First-principles data

According to r²SCAN+rVV10, CoWS<sub>2</sub>Se<sub>2</sub> [P-3m1] has a cell volume per atom of 17.5 A^3/atom.
According to WC, SnSi<sub>7</sub> [R-3m] has a cell volume per atom of 21.7 A^3/atom.